Simulation summary

* NaBa16Ag7Sc8O32 (space group I4/mmm): DFT-r2SCAN magnetic moment 0.00 μB/atom
* AgGeSiP3 (space group Cc): DFT-r2SCAN magnetic moment 0.00 μB/atom
* CaMg3Cu (space group Cmmm): DFT-r2SCAN magnetic moment 0.00 μB/atom
* HoRh3B2 (space group P6/mmm): DFT-r2SCAN (remark: 4f moments left out) magnetic moment 0.00 μB/atom
* Ca23Ge4VO32 (space group Cmmm): DFT-HSE06 (remark: the magnetic order is undecided) magnetic moment 0.05 μB/atom
* TbFe6Sn6 (space group Cmcm): DFT-r2SCAN (remark: 4f moments left out; the magnetic order is undecided) magnetic moment 0.00 μB/atom
* Cu2CdSiSe4 (space group Pmn21): DFT-r2SCAN magnetic moment 0.00 μB/atom
* La12Ni23Rh36Bi (space group P-6m2): DFT-r2SCAN magnetic moment 0.00 μB/atom
* Pd5Se (space group C2/m): DFT-r2SCAN magnetic moment 0.00 μB/atom
* Li2PbGeO4 (space group I-42m): HSE06+D3 magnetic moment 0.00 μB/atom
* Sc3RhO (space group Cmcm): DFT-PBEsol magnetic moment 0.00 μB/atom
* BiMgO3 (space group R3): r2SCAN+rVV10 magnetic moment 0.00 μB/atom
* SrAu3Zn2 (space group Cmcm): DFT-r2SCAN magnetic moment 0.00 μB/atom
* Ca4PtGa3 (space group Pmm2): DFT-r2SCAN magnetic moment 0.00 μB/atom
* BaCu2O2 (space group I41/amd): rev-vdW-DF2 magnetic moment 0.00 μB/atom
* Sc4Sb3Te (space group Cmmm): DFT-r2SCAN magnetic moment 0.00 μB/atom
* α-TiO (space group C2/m): DFT-r2SCAN (remark: the magnetic order is undecided) magnetic moment 0.00 μB/atom
* NaGe26Te27 (space group Fm-3m): HSEsol magnetic moment 0.00 μB/atom
* La5Al2 (space group C2/c): DFT-r2SCAN magnetic moment 0.00 μB/atom
* K3IrO4 (space group I4/mmm): DFT-r2SCAN (remark: the magnetic order is undecided) magnetic moment 0.25 μB/atom
* La3PdSb2 (space group Pnma): DFT-r2SCAN (remark: the magnetic order is undecided) magnetic moment 0.26 μB/atom
* Zr3Ni2Ge3 (space group Cmcm): DFT-r2SCAN magnetic moment 0.00 μB/atom
* LaPdIn (space group P-62m): DFT-r2SCAN magnetic moment 0.00 μB/atom
* PrLuSe3 (space group Cmcm): r2SCAN+rVV10 (remark: 4f moments left out) magnetic moment 0.00 μB/atom